Calculated properties

At the r2SCAN+rVV10 shifted to the HSE06 gap level, monoclinic AgHgSe [C2/m, #12] shows a direct absorption coefficient at 589 nm of 8.1 per μm.